Calculations on TbTl8 (I4/mmm) with r²SCAN yield a density of 11.56 g/cm³, an energy above competing phases of 87 meV/atom and a states at Fermi level of 0.44 per eV per atom.
Calculations on RbTh2Se6 (Immm, No. 71) with r²SCAN+rVV10 yield a lowest plasma frequency of any direction of 0.05 eV, a highest plasma frequency of any direction of 6.91 eV, a root-mean-square Fermi velocity of 15.39 10⁵ m/s, a resistivity times mean free path of 47.3 10⁻¹⁶ Ω m², a resistivity times mean free path, along the best axis of 15.8 10⁻¹⁶ Ω m² and a spin polarisation of the current, negative for the minority spin of 0.0 %.
With r²SCAN+rVV10, we obtain for Ge2SCl2 (Cmcm) an energy of formation of -0.66 eV per atom.
Calculations on NaAlSiS4 (I-4, No. 82) with LDA yield a net moment of 0.00 μB per atom.